First-principles data

optB88-vdW//r2SCAN+rVV10 predicts that the reaction RuO4 → RuO3* + O* at a full inhibitor layer of pyrrole (bound by pyrrole → C4H4N* + ½ H2; 4.0 per nm²) on Cu(111) (clean surface) (in-plane cell area 1.48 nm²) (remark: not checked against measurements; the inhibitors move aside, over an unknown barrier) has a reaction energy with the products still adsorbed, referenced to the separated reactants of -1.85 eV.
rev-vdW-DF2 gives the H-transfer step from adsorbed HCOOH to the Ru(0001) surface, HCOOH* → COOH* + H* (remark: not checked against measurements) a surface reaction energy ΔE, each adsorbate in its own cell of -0.73 eV.
r2SCAN on r2SCAN+rVV10 geometries gives the reaction Hf-O + HF → Hf-F + H-O of one molecule with one Hf-O bond in amorphous HfAl2O5 (at one 2.01 Å bond picked for a low transition state, with the attacked Hf bonded to 6 O, and the leaving O to 2 Al and 1 Hf at angles of 107° and 136° to the bond) (remark: the same calculation in r2SCAN+rVV10 missed its lab check on reaction energies; a learned potential made the glass; other bonds change too; the search is unsure in glasses with a metal; the molecule falls apart with no barrier; the attacked bond doesn't fully break) a product-state energy with the free molecule plus empty glass as the zero of energy (negative = more stable) of -0.03 eV.
HSE06-D3(BJ)//r2SCAN+rVV10 gives the reaction O-H* + RuCpEt(CO)2 → O-Ru(C5H5)(CO)2* + C2H6 (RuCpEt(CO)2 = dicarbonyl(cyclopentadienyl)(ethyl)ruthenium) at a full inhibitor layer of (dimethylamino)trimethylsilane (bound by SiMe3(NMe2) + H* → SiC3H9* + C2H7N; 2.8 per nm²), less one molecule per cell, on amorphous SiO2 with 4.1 OH per nm² (1.45 nm² cell) (remark: not checked against measurements; one patch of a glass that a learned potential made; the slab has a lower form) a reaction energy with the products still adsorbed, referenced to the separated reactants of -0.12 eV and a ΔE_r for non-interacting reactants going to non-interacting products of -0.34 eV.
optB88-vdW//rev-vdW-DF2 gives the reaction Rh(MeCp)* + O* → Rh* + cyclo[C(CH3)(O)CHCHCHCH]* on Rh(211) (remark: this method puts whole depositions too far uphill) a surface reaction energy ΔE, each adsorbate in its own cell of 1.01 eV.
rev-vdW-DF2 gives splitting of chemisorbed CHOH into adsorbed COH and a hydrogen adatom on Si-terminated Mo3Si(110) (remark: not checked against measurements) a surface reaction energy ΔE, each adsorbate in its own cell of 0.47 eV.
r2SCAN+rVV10//rev-vdW-DF2 gives the reaction Al(CH3)Br* → Al(CH3)* + Br* on Mo(111) (remark: this method puts whole depositions too far uphill) a surface reaction energy ΔE, each adsorbate in its own cell of -0.43 eV.
optB88-vdW//r2SCAN+rVV10 predicts that the reaction AlMe2(OiPr) → AlMe(OiPr)* + Me* (AlMe2(OiPr) = isopropoxodimethylaluminium) at a full inhibitor layer of butanethiol (bound by BuSH → C4H9* + S* + ½ H2; 2.7 per nm²) on W(110) (clean surface) (in-plane cell area 1.48 nm²) (remark: not checked against measurements; the inhibitors move aside, over an unknown barrier) has a reaction energy with the products still adsorbed, referenced to the separated reactants of -0.90 eV.
optB88-vdW//rev-vdW-DF2 gives the H-transfer step from adsorbed CH3CCH to the Ni(111) surface, CH3CCH* → CH3CC* + H* (remark: not checked against measurements) a surface reaction energy ΔE, each adsorbate in its own cell of 0.28 eV.
optB88-vdW//rev-vdW-DF2 gives the reaction Si3H8* → SiH3SiH2* + SiH3* on Si-terminated ZrSi2(021) (axes c < a < b) (remark: not checked against measurements; a pose with a barely broken bond is lower) a surface reaction energy ΔE, each adsorbate in its own cell of -1.62 eV.
r2SCAN+rVV10//rev-vdW-DF2 predicts that CH2CCHCCH* -> CHCCHCCH* + H* on PtSi(011) with Si termination, in the b < a < c setting (remark: not checked against measurements) has a surface reaction energy ΔE, each adsorbate in its own cell of -0.07 eV.
optB88-vdW//rev-vdW-DF2 predicts that the surface reaction Al(CH3)2Cl2_ads → Al(CH3)2Cl_ads + Cl_ads on IrAl(110), Al/Ir termination (remark: this method puts whole depositions too far uphill) has a surface reaction energy ΔE, each adsorbate in its own cell of -0.60 eV.